Simulation summary

α-cristobalite SiO2(101) with 2.4 OSiMe3 and 2.4 OH per nm², etch step (*O)Si(CH3)3 + HBr(g) → (*O)SiBr(CH3)2 + CH4(g) (HBr replacing CH3), 1.63 nm² cell
functional: r2SCAN+rVV10
interatomic Si-Br distance in the activated complex (bond made by the reaction): 2.95 Å
interatomic C-H distance in the activated complex (bond made by the reaction): 1.19 Å
r(Br-H) at the TS, bond broken: 2.06 Å
r(Si-C) at the TS, bond broken: 2.20 Å
ω_imag at the TS, lower bound on its absolute value: 142 cm⁻¹

a-InGaZnO4 at a low density of 5.24 g/cm³, Zn atom (bonded to 4 O at 1.92 to 2.11 Å), melt-quench model no. 4, without defects
functional: DFT (r2SCAN)
remark: such values missed their lab check; a learned potential made the glass
⁶⁷Zn quadrupole coupling C_Q (eQV_zz/h): -18.4 MHz
asymmetry ηQ of the quadrupole coupling tensor: 0.85